crystal; space group; case; functional; remark; result; lab value
Mg₂TiB₆; C2/m; fixed Mg₂MnB₆ cell; PBE; -; "mean nearest-neighbour distance 1.962 Å; mean distance between the titanium site and the 12 closest atoms 2.405 Å"; -
Pb2NbTiO6; P4/mmm; -; r2SCAN; -; net spin moment 0.07 μB per atom; -
SbNbO₄; Cmmm; -; PBEsol; -; calculated electronic band gap 0.42 eV; SbNbO4 (Pna21): band gap 3.1 eV (powder)
ordered PbGe₀.₅Si₀.₅; C2/m; -; PBE; -; mean distance between the lead site and the 4 closest atoms 3.247 Å; -
HgGaO₂; P4mm; -; PBE+D3(BJ); -; "electronic density of states near the Fermi level (within about 0.2 eV) 0.370 states/eV per atom; average electron speed at the Fermi level 4.191 10⁵ m/s"; -
Pt2Pd2GeSi3; Pm; -; PET-OMAD-S (machine-learned potential); -; frequency of the lowest Γ-point optical mode (negative values denote imaginary frequencies) 61.95 1/cm; -
In₃PSb₂; Imm2; -; PET-OMat-S (machine-learned potential); -; formation energy from the elements -0.13 eV per atom; -
Fe₃Pt₂Co₃; P-4m2; ε_biax = +0.5% in the (001) plane; PBE; -; strain perpendicular to the (001) plane -0.607 %; -
Li₂PbHfSe₄; Pmm2; -; PBEsol; -; average volume per atom 22.9 Å³ per atom; -
LiC; P-6m2; -; MACE-MPA-0 (machine-learned potential); doubtful: it relaxed to a cell whose proportions differ from the given one's by over 8%; energy relative to the Immm phase 1619 meV per atom; -
Ni₂PAsS₂; P2₁; ε_biax = +2% in the (001) plane; PBE; -; "electronic density of states near the Fermi level (within about 0.4 eV) 0.517 states/eV per atom; elastic strain energy 7.932 meV per atom; average in-plane stress (tensile positive) 4.156 GPa"; -
GeSi2; P-3m1; +2.4% biaxial strain in the (0001) plane; MACE-MPA-0 (machine-learned potential); -; average volume per atom 22.1 Å³ per atom; -
w-BAs; -; ε_biax = +1% in the (0001) plane; PBE; -; static relative permittivity 9.8; -
BaSrTiSnO₆; Pmmm; ε_biax = +2.4% in the (100) plane, all other strains zero; LDA; -; "mean nearest-neighbour distance 2.162 Å; shortest Sr nearest-neighbour distance 2.830 Å; maximum distance from Sr to its first-shell neighbors 2.890 Å"; -
SmRh2InBi; I4mm; -; r2SCAN; -; calculated electronic band gap 0.00 eV; -
TiGeO₄; Cmmm; ε_biax = +0.5% in the (010) plane; PBE; -; "elastic strain energy 0.892 meV per atom; average in-plane stress (tensile positive) 2.833 GPa"; -